LDA (VWN) gives Co5Pd (P-3m1) a total magnetic moment per atom of 1.41 μB per atom.
WC gives Ba2Mn2O5 (P4/mmm) (remark: not the ground state) a total magnetic moment per atom of 0.85 μB per atom.